First-principles data

pristine Ru(0001), reaction Ru(tmm)(CO)3 → C7H5O3Ru* + H* (by C-H scission; Ru(tmm)(CO)3 = tricarbonyl(trimethylenemethane)ruthenium) at a full inhibitor layer of butanal (bound by butanal → C4H7O* + ½ H2; 3.8 per nm²), 1.57 nm² supercell | r2SCAN+rVV10 (remark: the inhibitors move aside, over an unknown barrier) | atoms-in-molecules (AIM) charge of the reacting C atom at the transition state -0.37 e | atoms-in-molecules (AIM) charge of the reacting H atom at the transition state -0.03 e
pristine W(110), reaction Hf(NMe2)4 → C8H23HfN4* + H* (by C-H scission; Hf(NMe2)4 = tetrakis(dimethylamido)hafnium) at a full inhibitor layer of pyridine (bound by pyridine → C5H4N* + ½ H2; 4.7 per nm²), 1.48 nm² supercell | r2SCAN+rVV10 (remark: the inhibitors move aside, over an unknown barrier) | atoms-in-molecules (AIM) charge of the reacting C atom at the transition state 0.32 e | atoms-in-molecules (AIM) charge of the reacting H atom at the transition state -0.26 e
hydroxylated (101) surface of α-cristobalite SiO2, 4.9 OH nm⁻², all single silanols, reaction O-SiMe2(NMe2)* + NH2 → O-SiMe(NMe2)(CH2)* + NH3 (hydrogen abstraction by a radical; following O-H* + SiMe2(NMe2)2 → O-SiMe2(NMe2)* + HNMe2; the grafted Si is bonded to one O of the surface), 1.63 nm² surface cell | r2SCAN+rVV10 | Bader partial charge of the reacting carbon atom at the transition state -0.90 e | Bader partial charge of the reacting hydrogen atom at the transition state 0.26 e | Bader partial charge of the reacting nitrogen atom at the transition state -0.86 e
pristine Cu(111), reaction [C6H12S]H* + RuO4 → [C6H12S]ORuO2(OH)* at a full inhibitor layer of hexanethiol (bound by HexSH → C6H13S* + ½ H2; 6.1 per nm²), 1.48 nm² supercell | r2SCAN+rVV10 | atoms-in-molecules (AIM) charge of the reacting C atom at the transition state -0.22 e | atoms-in-molecules (AIM) charge of the reacting H atom at the transition state 0.40 e